First-principles data

At the PET-OMat-S (machine-learned potential) level, a sheet of InGaSe2 (remark: without LO-TO splitting) shows a maximum zone-center phonon frequency (no LO-TO splitting) of 253 cm-1.
At the PET-OMAD-S (machine-learned potential) level, Sn5Si9 (R3m) (remark: without LO-TO splitting) shows a maximum zone-center phonon frequency (no LO-TO splitting) of 451 cm-1.
According to GGA-PBEsol, AgZnAs (F-43m) has a density of 7.247 g/cc, a mean distance to the closest neighbouring atom of 2.643 Å, a length of lattice vector a of 6.104 Å and an Ag-site bond length averaged over the 4 nearest neighbours of 2.643 Å. When it is measured, a = 5.912 Å (cubic fluorite-like).
According to GGA-PBEsol, wurtz-stannite copper zinc silicon sulfide (-3.6% biaxial strain in the (001) plane, other dimensions held) has a mean distance to the closest neighbouring atom of 2.155 Å, a smallest first-neighbour distance of sulfur of 2.109 Å and a longest S–neighbour distance in the first coordination sphere of 2.285 Å.